Q: What does DFT (PBEsol) give for calcium thioaluminate (I422, no. 97) (remark: without LO-TO splitting)?
A: The highest zone-center phonon frequency is 507 cm⁻¹.